WCr3Al2C2 (P3m1), (11-20) surface, 4.3 Å film by r2SCAN => theoretical energy gap 0.00 eV
AlB2-type zirconium boride, antimony replacing zirconium (SbZr), site fraction 1/8 by HSE06 => N(E) within ~0.4 eV of EF 0.139 states/eV per atom
BaTlO6I (P312), neutral native thallium interstitial (Tl_i), supercell size: 27 atoms, reference: pure elements by r2SCAN => formation energy E_f 1.36 eV
La6IrSn2 (P-62m) by HSE06 => theoretical energy gap 0.00 eV
Sr2CaAu4Ga3 (P-4m2) by PBEsol => N(E) within ~0.4 eV of EF 0.487 states/eV per atom
Ta6Mo5Co(001) surface (Immm), 6.7 Å thick by r2SCAN+rVV10 => surface energy per unit area 3.31 J/m2
HfFeGe(001) surface (I4/mmm), 13.1 Å thick by r2SCAN => surface energy per unit area 1.77 J/m2
Mg5Sb(100) surface (Cmmm), 8.9 Å thick by LDA (remark: doubtful: it includes the strain energy of another functional's geometry) => surface energy per unit area 0.80 J/m2